According to r²SCAN, ScAuSi (F-43m) has an elastic shear modulus of 52 GPa and an elastic modulus (E) of 135 GPa.
According to r²SCAN+rVV10, the Ga-Sn compound Ga4Sn (R-3m) has an elastic shear modulus of 14 GPa and an elastic modulus (E) of 40 GPa.
At the r²SCAN level, TaNb9O (tantalum niobium oxide) (P4/mmm) shows an elastic shear modulus of 33 GPa and an elastic modulus (E) of 93 GPa.
At the r²SCAN level, SnBiSbO6 (P312) shows an elastic shear modulus of 66 GPa and an elastic modulus (E) of 172 GPa.